Computed values

Pb5Se6 in R-3m was studied in rev-vdW-DF2, where its enthalpy of formation equals -0.43 eV atom⁻¹.